Calculated properties

CoPtGeSi (space group Pm); PBE; N(E) within ~0.2 eV of EF: 0.276 states/eV per atom
Cu3Ga (space group Pm-3m); LDA; N(E) within ~0.2 eV of EF: 0.280 states/eV per atom; average band velocity magnitude at EF: 11.12 10⁵ m/s
YIn3Te4 (space group I422); PBE; N(E) within ~0.2 eV of EF: 0.438 states/eV per atom
SrN2 (space group I4/mmm); LDA; N(E) within ~0.2 eV of EF: 0.519 states/eV per atom; average band velocity magnitude at EF: 5.033 10⁵ m/s
TiMoSe2Te2 (space group P-6m2), same cell size and shape as WMoSe2Te2; LDA; N(E) within ~0.2 eV of EF: 0.503 states/eV per atom
Ga3AlN2P2 (space group P3m1), (11-20)-plane biaxial strain: -2%; PBE; N(E) within ~0.2 eV of EF: 0.068 states/eV per atom
NbMoN2 (space group Pmm2), (001)-plane biaxial strain: -3.6%, cell clamped out of plane; PBE; N(E) within ~0.2 eV of EF: 0.361 states/eV per atom; strain-induced change in total energy: 80.04 meV atom⁻¹; average in-plane normal stress (+ tensile, − compressive): -36.75 GPa
Mo (space group Fm-3m); rVV10; N(E) within ~0.2 eV of EF: 1.355 states/eV per atom; average band velocity magnitude at EF: 5.127 10⁵ m/s